DFT (r2SCAN) run on Ag2CuGeS4 (Pmn21, orthorhombic) finished: field gradient Vzz (Ag) = 5.21 ×10²¹ V/m², field gradient's asymmetry (Ag) = 0.47, field gradient Vzz (Cu) = -1.34 ×10²¹ V/m², field gradient's asymmetry (Cu) = 0.33, quadrupole coupling size (Cu) = 7.13 MHz, highest NQR line (Cu) = 3.63 MHz